Calculated properties

When AlB2-type yttrium diboride (+2% biaxial strain in (0001), no Poisson relaxation) is calculated with PBEsol, the electronic density of states near the Fermi level (within about 0.2 eV) is 0.325 states/eV per atom and the mean Fermi velocity ⟨vF⟩ is 6.009 10⁵ m/s. When FeIrLi2O4 (R-3m) (at a pressure of 3 GPa) is calculated with PBEsol, the electronic density of states near the Fermi level (within about 0.2 eV) is 0.671 states/eV per atom, the spin polarization near EF is -16.18 % and the maximum local spin moment is 3.873 μ_B. When L12 SnPt3 (Pm-3m) is calculated with PBE, the electronic density of states near the Fermi level (within about 0.2 eV) is 0.313 states/eV per atom and the mean Fermi velocity ⟨vF⟩ is 3.140 10⁵ m/s. We ran r2SCAN on MnCrTe2 (Pmma) (starting space group: Pmc21) (remark: doubtful: it relaxed to a cell whose proportions differ from the given one's by over 8%) and found that its electronic density of states near the Fermi level (within about 0.2 eV) is 0.419 states/eV per atom, its spin polarization near EF is 54.39 % and its maximum local spin moment is 4.398 μ_B. When Zr2Hf3CN4 (Immm) is calculated with vdW-DF-C09, the electronic density of states near the Fermi level (within about 0.2 eV) is 0.290 states/eV per atom. We ran r2SCAN on ordered Sn0.5Ge0.5 (R-3m) (ε_biax = +3% in the (0001) plane) (remark: doubtful: the k-mesh, or the interpolation on it, may be too coarse) and found that its electronic density of states near the Fermi level (within about 0.2 eV) is 0.046 states/eV per atom. We ran PBEsol on TiCdH3F3 (Pmmm) (uniaxial [010] strain of +1.2%) and found that its electronic density of states near the Fermi level (within about 0.2 eV) is 0.131 states/eV per atom, its spin polarization near EF is 63.63 %, its maximum local spin moment is 0.323 μ_B, its strain energy is 1.044 meV per atom and its stress along the uniaxial loading direction (positive for tension) is 2.382 GPa. We ran PBEsol on GaCa2Li (Fm-3m) and found that its electronic density of states near the Fermi level (within about 0.2 eV) is 0.570 states/eV per atom, its mean Fermi velocity ⟨vF⟩ is 3.342 10⁵ m/s, its G_VRH is 22.71 GPa, its Young's modulus E in the Hill approximation is 54.62 GPa, its elastic constant C11 is 50.39 GPa and its elastic constant C12 is 20.73 GPa. We ran r2SCAN on Cu4InBi (P-6m2) (at 12 GPa) and found that its electronic density of states near the Fermi level (within about 0.2 eV) is 0.287 states/eV per atom. When TiMoN2 (P4/mmm) is calculated with PBEsol, the electronic density of states near the Fermi level (within about 0.2 eV) is 0.571 states/eV per atom, the mean Fermi velocity ⟨vF⟩ is 5.614 10⁵ m/s, the G_VRH is 135.9 GPa, the Young's modulus E in the Hill approximation is 358.7 GPa, the elastic constant C11 is 491.4 GPa and the elastic constant C12 is 357.4 GPa. We ran PBE on LiLaPbP2 (Pmmm) and found that its electronic density of states near the Fermi level (within about 0.2 eV) is 0.296 states/eV per atom. We ran LDA on PdCo2 (Cmcm) (ferromagnetic configuration) and found that its electronic density of states near the Fermi level (within about 0.2 eV) is 0.843 states/eV per atom, its spin polarization near EF is -63.20 % and its maximum local spin moment is 1.750 μ_B. We ran LDA on NiPtCo (Imm2) (uniaxial [100] strain of +0.75%) and found that its electronic density of states near the Fermi level (within about 0.2 eV) is 1.014 states/eV per atom, its mean Fermi velocity ⟨vF⟩ is 3.071 10⁵ m/s, its spin polarization near EF is -55.49 % and its maximum local spin moment is 1.774 μ_B. When cobalt aluminide (P213) (uniaxial [001] strain of +1%) is calculated with LDA, the electronic density of states near the Fermi level (within about 0.2 eV) is 0.752 states/eV per atom, the strain energy is 0.971 meV per atom and the stress along the uniaxial loading direction (positive for tension) is 2.644 GPa. We ran LDA (VWN) on Ga2Au (I4/mcm) and found that its electronic density of states near the Fermi level (within about 0.2 eV) is 0.347 states/eV per atom. We ran PBE on WZr4C5 (R-3m) (on the lattice of WTi4C5) and found that its electronic density of states near the Fermi level (within about 0.2 eV) is 0.260 states/eV per atom. When silicon carbide (P3m1) is calculated with rev-vdW-DF2, the electronic density of states near the Fermi level (within about 0.2 eV) is 0.260 states/eV per atom. We ran LDA on Ge3C (C2/m) (ε_biax = +2% in the (010) plane) and found that its electronic density of states near the Fermi level (within about 0.2 eV) is 0.066 states/eV per atom. We ran PBE on Al2NiCo (P4/mmm) and found that its electronic density of states near the Fermi level (within about 0.2 eV) is 0.467 states/eV per atom, its mean Fermi velocity ⟨vF⟩ is 4.880 10⁵ m/s, its spin polarization near EF is 19.85 % and its maximum local spin moment is 0.536 μ_B. When NbHf2 (P-3m1) (at a pressure of 4 GPa) is calculated with PW91, the electronic density of states near the Fermi level (within about 0.2 eV) is 0.933 states/eV per atom. We ran r2SCAN on CsCl-type RhMn and found that its electronic density of states near the Fermi level (within about 0.2 eV) is 0.825 states/eV per atom, its spin polarization near EF is 66.11 % and its maximum local spin moment is 3.666 μ_B. In experiments on RhMn (tetragonal CuAu (L1_0) type, P4/mmm), the ordered moment is 2.3 μB (for Mn, 77 K, neutron diffraction). When Li2Si (R-3m) (-1% uniaxial strain along [0001]) is calculated with PBEsol, the electronic density of states near the Fermi level (within about 0.2 eV) is 0.185 states/eV per atom, the strain energy is 0.485 meV per atom and the stress along the uniaxial loading direction (positive for tension) is -1.027 GPa. We ran PBE on ditantalum nitride (P-3m1) and found that its electronic density of states near the Fermi level (within about 0.2 eV) is 0.388 states/eV per atom and its mean Fermi velocity ⟨vF⟩ is 6.488 10⁵ m/s. We ran r2SCAN on Ti3Se4 (C2/m) (shear strain of +4.5% between the [001] and [010] directions) and found that its electronic density of states near the Fermi level (within about 0.2 eV) is 0.566 states/eV per atom, its spin polarization near EF is 45.66 %, its maximum local spin moment is 1.178 μ_B, its strain energy is 5.620 meV per atom and its σ_shear is 1.962 GPa.